Computed values

Crystal, Case, Functional, Remark, d_Mo-O [Å], Distance from Mo to its nearest bonded Cl neighbour [Å], Maximum bond distance r_max(Mo–Cl) [Å], min. Mo-Rh bond length (to surface) [Å], d_max(Mo–Rh) to the surface [Å], Perpendicular height above the outermost heavy atom of the adsorbate-free substrate [Å]
bare Rh(111), "Mo atom (in Cl3MoO; bonded to O and 3 Cl, and to 3 Rh of the surface) of the adsorbed product of the step MoOCl4 → MoOCl3* + Cl*, coverage 1.01 per nm²", r2SCAN+rVV10, the product may have lower forms, 1.68, 2.41, 2.63, 2.38, 3.03, 2.2